Computed values

a-InGaZnO (In:Ga:Zn = 2:1:1), Ga atom (with a share of the trapped electrons; neighbours O at 1.81, 1.85 and 1.93 Å; nearest metal In at 2.67 Å; 1.91 Å from the defect) at an O vacancy (charge 0; the missing O was bonded to 3 In and 1 Ga; nearest metals In at 1.8 Å, Ga at 1.9 Å, In at 2.6 Å, In at 3.4 Å and In at 3.6 Å) / LAK on r2SCAN geometries (remark: such values missed their lab check; a learned potential made the glass) / quadrupole coupling C_Q of ⁷¹Ga: 15.8 MHz / field-gradient asymmetry η: 0.69
a-InGaZnO₄ obtained at a quenching rate of 270 K ps⁻¹, Ga atom (bonded to 4 O; 3.01 Å from the defect) at an O vacancy (charge 0; the missing O was bonded to 1 In and 2 Ga; nearest metals Ga at 1.7 Å, In at 2.0 Å, Ga at 2.1 Å, Ga at 3.0 Å and Zn at 3.3 Å) / HSE06 on r2SCAN geometries (remark: such values missed their lab check; a learned potential made the glass; the sign means little, as η is near 1) / quadrupole coupling C_Q of ⁷¹Ga: 21.0 MHz
amorphous In-Ga-Zn oxide (In:Ga:Zn = 1:2:1), Ga atom (bonded to 4 O; 3.27 Å from the defect) at interstitial H (charge -1; as H on metal; nearest metals Zn at 1.6 Å, In at 1.9 Å, Ga at 2.8 Å, In at 2.9 Å and In at 2.9 Å) / DFT-r2SCAN (remark: such values missed their lab check; a learned potential made the glass; usually not the lowest form at this charge; the sign means little, as η is near 1) / quadrupole coupling C_Q of ⁷¹Ga: -14.7 MHz / field-gradient asymmetry η: 0.98
amorphous In-Ga-Zn oxide (In:Ga:Zn = 3:1:1), Ga atom (with a share of the trapped electrons; neighbours O at 1.83, 1.85 and 1.90 Å; nearest metal In at 2.64 Å; 2.47 Å from the defect) at an O vacancy holding one H (charge -1; as H on metal; the missing O was bonded to 2 In and 2 Zn; nearest metals Zn at 2.0 Å, In at 2.3 Å, In at 2.4 Å, Ga at 2.5 Å and Zn at 2.6 Å) / HSE06 on r2SCAN geometries (remark: such values missed their lab check; a learned potential made the glass; it may ionize in a larger cell; metals trap two of the electrons, and in HSE06 such forms are almost never as stable as charge +1) / quadrupole coupling C_Q of ⁷¹Ga: 16.9 MHz / field-gradient asymmetry η: 0.53
a-Ga-Zn-O (cation ratio Ga:Zn = 5:1), Ga atom (with a share of the trapped electrons; neighbours O at 1.83, 1.88 and 1.98 Å; nearest metal Ga at 2.44 Å; 1.7 Å from the defect) at an O vacancy holding one H (charge -1; as H on metal; the missing O was bonded to 3 Ga; nearest metals Ga at 1.5 Å, Ga at 1.7 Å, Ga at 1.9 Å, Ga at 3.3 Å and Ga at 3.5 Å) / DFT-r2SCAN (remark: such values missed their lab check; a learned potential made the glass; metals trap two of the electrons, and in HSE06 such forms are almost never as stable as charge +1) / quadrupole coupling C_Q of ⁷¹Ga: 27.2 MHz / field-gradient asymmetry η: 0.58
a-InGaZnO (In:Ga:Zn = 2:1:2), Ga atom (neighbours O at 1.84, 1.85, 1.88 and 1.90 Å; nearest metal Zn at 2.89 Å; 3.3 Å from the defect) at an O vacancy (charge +2; the missing O was bonded to 2 In, 1 Ga and 1 Zn; nearest metals Zn at 1.9 Å, Ga at 2.0 Å, In at 2.4 Å, In at 2.6 Å and Ga at 3.3 Å) / HSE06 on r2SCAN geometries (remark: such values missed their lab check; a learned potential made the glass) / quadrupole coupling C_Q of ⁷¹Ga: 18.9 MHz / field-gradient asymmetry η: 0.55
a-InGaZnO (In:Ga:Zn = 4:2:3), Ga atom (bonded to 4 O; 3.58 Å from the defect) at interstitial H (charge +1; as a hydroxyl; nearest metals Zn at 2.5 Å, Zn at 2.7 Å, Zn at 2.8 Å, In at 2.9 Å and Ga at 3.6 Å) / DFT-r2SCAN (remark: such values missed their lab check; a learned potential made the glass) / quadrupole coupling C_Q of ⁷¹Ga: 16.0 MHz / field-gradient asymmetry η: 0.34
a-Ga₂O₃, Ga atom (bonded to 5 O; 3.34 Å from the defect) at an O vacancy (charge 0; the missing O was bonded to 3 Ga; nearest metals Ga at 1.3 Å, Ga at 1.7 Å, Ga at 2.4 Å, Ga at 3.3 Å and Ga at 3.7 Å) / LAK on r2SCAN geometries (remark: such values missed their lab check; a learned potential made the glass) / quadrupole coupling C_Q of ⁷¹Ga: 12.4 MHz
a-InGaZnO (In:Ga:Zn = 5:1:6), Ga atom (bonded to 4 O; 3.58 Å from the defect) at interstitial H (charge -1; as H on metal; nearest metals Ga at 1.6 Å, Ga at 2.4 Å, Zn at 2.4 Å, Zn at 2.9 Å and In at 3.2 Å) / DFT-r2SCAN (remark: such values missed their lab check; a learned potential made the glass; usually not the lowest form at this charge) / quadrupole coupling C_Q of ⁷¹Ga: 15.1 MHz / field-gradient asymmetry η: 0.73
a-In-Ga-O (cation ratio In:Ga = 1:1), Ga atom (bonded to 5 O at 1.86 to 2.01 Å), pristine, quenched model 2 / DFT-r2SCAN (remark: such values missed their lab check; a learned potential made the glass) / quadrupole coupling C_Q of ⁷¹Ga: 9.3 MHz / field-gradient asymmetry η: 0.53
a-InGaZnO (In:Ga:Zn = 3:1:2), Ga atom (bonded to 4 O at 1.82 to 1.91 Å), pristine, quenched model 1 / r2SCAN with semicore states (remark: such values missed their lab check; a learned potential made the glass) / quadrupole coupling C_Q of ⁷¹Ga: 13.3 MHz
a-InGaZnO (In:Ga:Zn = 1:3:2), Ga atom (bonded to 4 O; 3.64 Å from the defect) at interstitial H (charge -1; as a hydroxyl; nearest metals Zn at 2.4 Å, In at 2.7 Å, Ga at 2.7 Å, Zn at 2.7 Å and In at 2.8 Å) / HSE06 on r2SCAN geometries (remark: such values missed their lab check; a learned potential made the glass; metals trap two of the electrons, and in HSE06 such forms are almost never as stable as charge +1; includes a lasting rearrangement of the glass) / quadrupole coupling C_Q of ⁷¹Ga: -14.7 MHz
a-Ga-Zn-O (cation ratio Ga:Zn = 2:1), Ga atom (bonded to 5 O; 3.87 Å from the defect) at an O vacancy holding one H (charge -1; as H on metal; the missing O was bonded to 2 Ga and 2 Zn; nearest metals Ga at 1.1 Å, Ga at 1.7 Å, Zn at 2.5 Å, Ga at 3.2 Å and Zn at 3.4 Å) / HSE06 on r2SCAN geometries (remark: such values missed their lab check; a learned potential made the glass; metals trap two of the electrons, and in HSE06 such forms are almost never as stable as charge +1; includes a lasting rearrangement of the glass; the sign means little, as η is near 1) / quadrupole coupling C_Q of ⁷¹Ga: 4.9 MHz
amorphous Ga-Zn oxide (Ga:Zn = 1:1), Ga atom (bonded to 4 O; 3.57 Å from the defect) at an O vacancy holding one H (charge +1; as H on metal; the missing O was bonded to 2 Ga and 2 Zn; nearest metals Zn at 1.8 Å, Zn at 2.0 Å, Ga at 2.5 Å, Zn at 3.0 Å and Ga at 3.0 Å) / LAK on r2SCAN geometries (remark: such values missed their lab check; a learned potential made the glass) / quadrupole coupling C_Q of ⁷¹Ga: -13.1 MHz
a-InGaZnO (In:Ga:Zn = 1:4:1), Ga atom (bonded to 5 O at 1.84 to 2.27 Å), pristine, quenched model 1 / HSE06 on r2SCAN geometries (remark: such values missed their lab check; a learned potential made the glass) / quadrupole coupling C_Q of ⁷¹Ga: -15.7 MHz
a-In-Ga-O (cation ratio In:Ga = 3:1), Ga atom (neighbours O at 1.82, 1.83 and 1.85 Å; H at 1.63 Å; nearest metal Ga at 3.23 Å; 1.63 Å from the defect) at an O vacancy holding one H (charge +1; as H on metal; the missing O was bonded to 3 In and 1 Ga; nearest metals Ga at 1.7 Å, In at 2.2 Å, In at 2.5 Å, Ga at 3.3 Å and In at 3.4 Å) / LAK on r2SCAN geometries (remark: such values missed their lab check; a learned potential made the glass) / quadrupole coupling C_Q of ⁷¹Ga: -7.7 MHz / field-gradient asymmetry η: 0.54
a-InGaZnO (In:Ga:Zn = 1:1:4), Ga atom (bonded to 4 O; 3.88 Å from the defect) at an O vacancy holding two H (charge +2; as one H on metal and a hydroxyl; the missing O was bonded to 4 Zn; nearest metals Zn at 2.0 Å, Zn at 2.3 Å, Zn at 2.3 Å, Zn at 2.3 Å and Zn at 3.5 Å) / HSE06 on r2SCAN geometries (remark: such values missed their lab check; a learned potential made the glass) / quadrupole coupling C_Q of ⁷¹Ga: -21.6 MHz
a-InGaZnO (In:Ga:Zn = 5:1:3), Ga atom (bonded to 4 O; 2.78 Å from the defect) at an O vacancy holding one H (charge +1; as H on metal; the missing O was bonded to 2 In, 1 Ga and 1 Zn; nearest metals In at 2.0 Å, In at 2.2 Å, Zn at 2.5 Å, Ga at 2.8 Å and Zn at 3.6 Å) / HSE06 on r2SCAN geometries (remark: such values missed their lab check; a learned potential made the glass; the structure isn't a minimum in HSE06) / quadrupole coupling C_Q of ⁷¹Ga: 18.4 MHz
amorphous In-Ga-Zn oxide (In:Ga:Zn = 4:1:1), Ga atom (bonded to 5 O at 1.88 to 2.03 Å), defect-free, quenched sample 4 / HSE06 on r2SCAN geometries (remark: such values missed their lab check; a learned potential made the glass; the sign means little, as η is near 1) / quadrupole coupling C_Q of ⁷¹Ga: -19.1 MHz
a-InGaZnO (In:Ga:Zn = 1:1:2), Ga atom (bonded to 4 O at 1.80 to 1.86 Å), pristine, quenched model 5 / HSE06 on r2SCAN geometries (remark: such values missed their lab check; a learned potential made the glass) / quadrupole coupling C_Q of ⁷¹Ga: -13.8 MHz
a-InGaZnO (In:Ga:Zn = 1:3:6), Ga atom (bonded to 4 O; 3.90 Å from the defect) at interstitial H (charge -1; as H on metal; nearest metals Zn at 1.7 Å, In at 1.8 Å, In at 2.7 Å, Zn at 3.3 Å and In at 3.4 Å) / DFT-r2SCAN (remark: such values missed their lab check; a learned potential made the glass; usually not the lowest form at this charge; the sign means little, as η is near 1) / quadrupole coupling C_Q of ⁷¹Ga: -24.3 MHz / field-gradient asymmetry η: 0.95
a-InGaZnO (In:Ga:Zn = 2:3:1), Ga atom (bonded to 5 O; 3.18 Å from the defect) at an O vacancy holding one H (charge +1; as H on metal; the missing O was bonded to 1 In and 2 Ga; nearest metals Ga at 2.0 Å, In at 2.0 Å, Ga at 2.4 Å, Ga at 3.5 Å and Zn at 3.5 Å) / HSE06 on r2SCAN geometries (remark: such values missed their lab check; a learned potential made the glass) / quadrupole coupling C_Q of ⁷¹Ga: -21.8 MHz